Simulation summary

formula	space group	functional	C13 [GPa]	C33 [GPa]	C44 [GPa]	Poisson's ratio (Voigt–Reuss–Hill average)	longitudinal wave speed c_L in a polycrystal [km s⁻¹]	shear sound speed (polycrystalline) [km s⁻¹]
LiRhS2	P-3m1	GGA-PBEsol	41.21	86.15	32.36	0.269	5.251	2.950